Task: estimate the transition-state theory on optB88-vdW//r2SCAN+rVV10 result for the reaction Hf(MeCp)2Me(OMe) → Hf(MeCp)2(OMe)* + Me* (Hf(MeCp)2Me(OMe) = methoxo(methyl)bis(methylcyclopentadienyl)hafnium) at a full inhibitor layer of ethanol (bound by EtOH → C2H5O* + ½ H2; 6.7 per nm²) on clean tungsten (110) surface (in-plane cell area 1.48 nm², pressure of the gas 10 Pa) (remark: not checked against measurements; an unconfirmed saddle; the inhibitors move aside, over an unknown barrier; with estimated vibrations).
Answer: log10 of the rate constant of the reaction from the adsorbed state in s⁻¹ (250 °C) -16.1

Q: What does transition-state theory on rev-vdW-DF2//r2SCAN+rVV10 give for the reaction CoCp(CO)2 → Co(C5H5)(CO)* + CO* (CoCp(CO)2 = dicarbonyl(cyclopentadienyl)cobalt) at a full inhibitor layer of (dimethylamino)trimethylsilane (bound by SiMe3(NMe2) → SiC5H14N* + ½ H2; 1.9 per nm²) on clean ruthenium (0001) surface (in-plane cell area 1.57 nm², pressure of the gas 10 Pa) (remark: not checked against measurements; from a constrained structure, not a true saddle; the inhibitors move aside, over an unknown barrier; the top may be a constrained point on the way into the layer; with estimated vibrations)?
A: The log10 of the rate constant of the reaction from the adsorbed state in s⁻¹ (250 °C) is 2.3.

Task: estimate the transition-state theory on optB88-vdW//r2SCAN+rVV10 result for the reaction O-[C3H9Si]* + MoO2Br2 → O-MoO2Br* + [C3H9Si]Br at a full inhibitor layer of (dimethylamino)trimethylsilane (bound by SiMe3(NMe2) + H* → SiC3H9* + C2H7N; 2.7 per nm²), less one molecule per cell, on amorphous Al2O3 with 7.2 OH per nm² (1.11 nm² cell, gas at 10 Pa) (remark: not checked against measurements; one patch of a glass that a learned potential made; the slab has a lower form; with estimated vibrations).
Answer: log10 of the rate constant of the reaction from the adsorbed state in s⁻¹ (400 °C) 1.1

Q: What does transition-state theory on rev-vdW-DF2//r2SCAN+rVV10 give for the reaction Ru(CO)3(dmbd·H)* + H2 → RuH(CO)3(dmbd·H)* + H* (with that H on an atom that held the fragment) on methylated amorphous SiO2 (a model of SiOCH), with 2.8 Si-CH3 and 1.4 OH per nm², carrying the product of O-H* + Ru(dmbd)(CO)3 → O-Ru(CO)3(dmbd·H)* (in-plane cell area 1.45 nm², pressure of the gas 10 Pa) (remark: not checked against measurements; one patch of a glass that a learned potential made; the slab may have a lower form; with estimated vibrations)?
A: The log10 of the rate constant of the reaction from the adsorbed state in s⁻¹ (250 °C) is -0.2.

Task: estimate the transition-state theory on optB88-vdW//r2SCAN+rVV10 result for the reaction [C2H3O2]* + MoOF4 → F* + [C2H3O2]MoOF3 at a full inhibitor layer of acetic acid (bound by AcOH + NH2* → C2H3O2* + NH3; 4.3 per nm²), less one molecule per cell, on a-Si3N4 with 4.3 NH2/nm² and 4.3 NH/nm² (in-plane cell area 1.16 nm², pressure of the gas 10 Pa) (remark: not checked against measurements; from a constrained structure, not a true saddle; its edge-sharing tetrahedra may be unusually reactive; one patch of a glass that a learned potential made; the slab has a lower form; with estimated vibrations).
Answer: log10 of the rate constant of the reaction from the adsorbed state in s⁻¹ (400 °C) -0.3

Q: What does transition-state theory on optB88-vdW//r2SCAN+rVV10 give for the reaction Hf(NMe2)4 → Hf(NMe2)3* + NMe2* (Hf(NMe2)4 = tetrakis(dimethylamido)hafnium) at a full inhibitor layer of trimethoxy(propyl)silane (bound by Si(nPr)(OMe)3 → SiC5H13O2* + CH2O* + ½ H2; 2.0 per nm²) on clean molybdenum (110) surface (in-plane cell area 1.54 nm², pressure of the gas 10 Pa) (remark: not checked against measurements; an unconfirmed saddle; the inhibitors move aside, over an unknown barrier; with estimated vibrations)?
A: The log10 of the rate constant of the reaction from the adsorbed state in s⁻¹ (250 °C) is -6.6.

Task: estimate the transition-state theory on rev-vdW-DF2//r2SCAN+rVV10 result for the reaction [C8H17S]* + HfCl4 → Cl* + [C8H17S]HfCl3 at a full inhibitor layer of 1-octanethiol (bound by OctSH → C8H17S* + ½ H2; 6.1 per nm²) on bare Cu(111) (1.48 nm² cell, gas at 10 Pa) (remark: not checked against measurements; from a constrained structure, not a true saddle; with estimated vibrations).
Answer: log10 of the rate constant of the reaction from the adsorbed state in s⁻¹ (250 °C) -24.9

Q: What does transition-state theory on rev-vdW-DF2//r2SCAN+rVV10 give for the reaction HfCl4 → HfCl3* + Cl* at a full inhibitor layer of trimethoxy(propyl)silane (bound by Si(nPr)(OMe)3 + H* → SiC5H13O2* + CH4O; 2.5 per nm²), less one molecule per cell, on amorphous HfO2 with 6.7 OH per nm² (1.19 nm² cell, gas at 10 Pa) (remark: not checked against measurements; from a constrained structure, not a true saddle; one patch of a glass that a learned potential made; with estimated vibrations)?
A: The log10 of the rate constant of the reaction from the adsorbed state in s⁻¹ (250 °C) is 4.3.